First-principles data

Q: What does HSEsol give for Li$_{2}$TaNbO$_{6}$ [R3] (remark: doubtful: it includes the strain energy of another functional's geometry)?
A: The mixing enthalpy with respect to R3c LiTaO$_{3}$ and R3c LiNbO$_{3}$ is 2.129 meV atom⁻¹.